Computed values

* TiSiC2 [P3m1, No. 156], +3% biaxial strain in the (0001) plane, other dimensions held: DFT (PBEsol) (remark: without LO-TO splitting) highest optical phonon frequency at Γ 759 cm⁻¹